First-principles data

SrC2N2Se2 (space group C2/c) by PET-OMat-S (machine-learned potential) => shear modulus (Hill average) 18.64 GPa, Young's modulus (Hill average) 44.47 GPa, Poisson's ratio (Hill average) 0.193, longitudinal speed of sound in a polycrystal 3.878 km/s, transverse speed of sound in a polycrystal 2.392 km/s, elastic Debye temperature 281.8 K